Calculated properties

formula & symmetry & case & functional & result & expt. \\
\hline
(110)-oriented chalcopyrite copper gallium disulfide surface & - & d$_{slab}$ = 9.4 Å & GGA-PBE & electron affinity 3.9 eV & - \\
(001)-oriented rock salt zirconium mononitride surface & Fm$\bar{3}$m & d$_{slab}$ = 9.1 Å & BLYP & work function 1.9 eV & ZrN (Fm-3m): work function 3.9 eV \\